DFT results

the gas-phase DEA pathway of W(CO)2(N2) with W(CO)(N2)⁻ as the ionic fragment and CO as the neutral fragment was studied in CCSD(T)//ωB97X-D3(BJ) (remark: not checked against measurements; some of this molecule's thresholds have a large triples correction), where its thermodynamic threshold (T = 0 K) equals 0.86 eV.